{"compound": "Si-site P at the junction of amorphous Ti₀.₅₀(Si,Ge)0.50 with Si₀.₅Ge₀.₅ (sample no. 6, layer 3, site no. 1, local environment: 2 Ge, 2 Si)", "method": "r2SCAN", "excess volume introduced by the dopant [Å3]": -1.95, "energy change remaining after removal of the dopant [eV]": 0.0015, "magnitude of the volume change remaining once the dopant is removed [Å3]": 0.27}
{"compound": "As for Si in plane 2 (site 7, with 2 Ti and 4 Si as neighbours) at a contact of amorphous Ti0.50Si0.50 on Si, wide sample 1", "method": "r2SCAN", "excess volume introduced by the dopant [Å3]": 4.15, "energy change remaining after removal of the dopant [eV]": -0.00024, "magnitude of the volume change remaining once the dopant is removed [Å3]": 0.099}
{"compound": "Si-site arsenic dopant surrounded by 4 Ti and 3 Ge within amorphous Ti₀.₆₂(Si,Ge)0.38 in contact with Si₀.₅Ge₀.₅ (site 1, sample 3)", "method": "r2SCAN", "excess volume introduced by the dopant [Å3]": 1.27, "energy change remaining after removal of the dopant [eV]": 7e-05, "magnitude of the volume change remaining once the dopant is removed [Å3]": 0.028}
{"compound": "B dopant occupying Si site 1 in plane 2 of an amorphous Ti₀.₅₀Si₀.₅₀ contact to Si (1 Ti and 4 Si nearest neighbors, sample 5)", "method": "r2SCAN", "excess volume introduced by the dopant [Å3]": -11.1, "energy change remaining after removal of the dopant [eV]": 0.0011, "magnitude of the volume change remaining once the dopant is removed [Å3]": 0.47}